Compound; Symmetry; Case; Theory; Remark; Surface energy [J/m2]
PtSiS(110) surface; P2_13, no. 198; -; r2SCAN+D4; -; 1.72
Ta2WRu; Fm-3m; (211) surface; r2SCAN; -; 3.33
Cs2RbTaO4(10-10) surface; R-3, no. 148; -; r2SCAN; -; 0.22
Ba3La4O9; R3; (01-12) surface; r2SCAN; perhaps lowered by a distortion; 0.72
RbLi3Lu2O5(131) surface; Cmcm, no. 63; -; r2SCAN; -; 0.91
MoO3-II; P21/m; (001) surface; r2SCAN+rVV10; -; 0.21
Hf2Zr2CuAu(103) surface; P4/mmm, no. 123; -; r2SCAN; -; 1.75
BaAuTiTaO6(210) surface; F-43m, no. 216; -; r2SCAN; -; 0.72
Sc2In3Al3S12(21-31) surface; P312, no. 149; -; r2SCAN; -; 0.35
Y3InN2(0001) surface; P6_3/mmc, no. 194; -; r2SCAN; -; 1.48
Ca5Hg6O11(001) surface; Cmcm, no. 63; -; r2SCAN; may be polar; 1.08
NaSrCaGeN3; C2/m; (111) surface; r2SCAN; -; 0.90